Calculated properties

According to PBEsol, Cu₂GeLa₆Se₁₄Si [P3] has an average electronic part of the relative permittivity of 9.207 and a directionally averaged long-wavelength refractive index of 3.034.
According to MACE-MPA-0 (machine-learned potential), As₂HgSn [I4̄2d] (remark: without LO-TO splitting) has an ω_max(Γ) of 199 cm⁻¹.
According to r²SCAN, C₂NVZr₂ [I4/mmm] (on the lattice of Zr2TaC2N) has a mean nearest-neighbour (NN) spacing of 2.167 Å and an average distance from the V site to its 6 nearest neighbors of 2.253 Å.
At the r²SCAN level, AlKSSe [C2] shows a highest Γ-point phonon frequency of the simulation cell of 503.6 cm⁻¹.